DFT results

| compound | space group | case | method | remark | result |
|---|---|---|---|---|---|
| gas-phase reaction ZrCl3(NiPr2) → ZrCl3 + NiPr2 | - | - | a collision-limit estimate on ωB97M-V//PBE0-D3(BJ) | not checked against measurements | upper limit of log10 k∞ (k∞ in s⁻¹) at 200 °C -22.0; upper limit of log10 k∞ (k∞ in s⁻¹) at 300 °C -14.7; upper limit of log10 k∞ (k∞ in s⁻¹) at 400 °C -9.5 |
| bare W(110) surface versus an amorphous Si3N4 surface with 4.3 NH2 per nm² and 4.3 NH per nm² | - | initial uptake of MoCl5 after the inhibitor aniline (100 Pa; a layer with a one-molecule gap in each cell wherever it stays), precursor partial pressure 10 Pa | transition-state theory on rev-vdW-DF2//r2SCAN+rVV10 (no better than guessing on published processes) | this method missed its lab check on sticking probabilities; first steps on ideal surfaces, not a film's selectivity; one patch of a glass that a learned potential made; the limits are for a further step that takes 1 s or no time; the slab has a lower form; this approach missed its lab check on selectivity; uptake on Si3N4 may be too high; uptake on W(110) may be too high | lower limit of log10 of the uptake-rate ratio W(110)/Si3N4 at 550 °C 0.4; upper limit of the common logarithm of the uptake rate on W(110) divided by that on Si3N4, 550 °C 1.4 |
| Mo substituting for Ni at the Σ3 (111)[1-10] symmetric tilt grain boundary in CsCl-type NiAl | - | one solute atom per 0.57 nm² | RPBE | not checked against measurements | effect of solute on work of separation, per solute atom, Rice-Wang (positive = cohesion-enhancing, negative = embrittling), ground-state solute site on either fracture surface 0.09 eV |
| amorphous In-Ga oxide (In:Ga = 3:1) | - | In atom (bonded to 6 O at 2.09 to 2.39 Å), defect-free, quenched sample 1 | r2SCAN with semicore states | such values missed their lab check, which had only other elements; a learned potential made the glass | C_Q (e²qQ/h) of ¹¹⁵In 332 MHz |
| gas-phase dissociation HfCl4(NHMe2) → HfCl4 + HNMe2 | - | - | PBE0-D3(BJ)//ωB97X-D3(BJ) | not checked against measurements | dissociation energy at 0 K 1.10 eV |
| Pt (platinum) | Fm-3m | isolated [111] wire in vacuum, 0.58 nm in diameter,, periodic cell of 12 atoms, current parallel to the wire, at 300 K | r2SCAN on rescaled PBEsol geometries | not checked against measurements; its moments gain little, and may vanish with more k-points | Sharvin conductance at a Fermi-level offset of -0.2 eV 3.12 G₀; Sharvin conductance at a Fermi-level offset of -0.1 eV 3.75 G₀; Sharvin conductance at a Fermi-level offset of +0.1 eV 3.75 G₀; Sharvin conductance at a Fermi-level offset of +0.2 eV 3.71 G₀ |
| ferroelectric Pca2_1 Hf0.5Zr0.5O2(111) film sandwiched between Ru(0001) electrodes under short-circuit conditions | - | 6 cation planes thick, ordered alloy, hcp Ru strained to fit the film, abrupt single-domain model, polarization counted from cubic fluorite, polarized from bottom to top, with one O vacancy just above cation plane 1 from the bottom (by its place in the cubic fluorite), on a site that is fourfold in the bulk, one per 45 Å², neutral cell | PBEsol on r2SCAN+rVV10 geometries | not checked against measurements | uncorrected vacancy formation energy referenced to O2 at 0 K 4.55 eV |
| amorphous In-Ga-Zn oxide (In:Ga:Zn = 2:1:1) | - | O atom (bonded to 3 In and 1 Zn; 3.79 Å from the defect) at interstitial H (charge +1; as a hydroxyl; nearest metals In at 2.6 Å, In at 2.8 Å, In at 2.8 Å, In at 3.0 Å and Ga at 3.1 Å) | r2SCAN | such values missed their lab check; a learned potential made the glass | C_Q (e²qQ/h) of ¹⁷O 1.68 MHz; asymmetry parameter η of the electric field gradient tensor 0.72 |
| InGaZnO4 quenched into the amorphous state at 3 K ps⁻¹ | - | Ga atom (bonded to 4 O at 1.83 to 1.88 Å), quenched, defect-free, sample ID 2 | r2SCAN with semicore states | such values missed their lab check; a learned potential made the glass | C_Q (e²qQ/h) of ⁷¹Ga 25.2 MHz |
| TaN (tantalum mononitride) | P-6m2 | H randomly substituted for N, 2.9 defects per 100 lattice sites, i.e. 6% of the N sublattice | PBEsol | - | DOS at E_F 0.23 states/(eV atom) |
| gas-phase dissociative ionization e⁻ + Zr(NHMe)(OMe)3 → Zr(OMe)3 + NHMe⁺ (rearranged) + 2 e⁻ | - | - | B2GP-PLYP-D3(BJ)//ωB97X-D3(BJ) | not checked against measurements | thermodynamic threshold (T = 0 K) 9.86 eV |
| Nb (niobium metal) | Im-3m | Nb-site Ag impurity at the screw dislocation (b = 1/2⟨111⟩), b = 1/2⟨111⟩, ξ ∥ ⟨111⟩, defect repeated periodically every 8.5 Å along the line | PBEsol | - | Ag nearest-neighbour distance in bulk 2.85 Å; Lowdin charge of Ag, bulk 0.60 e |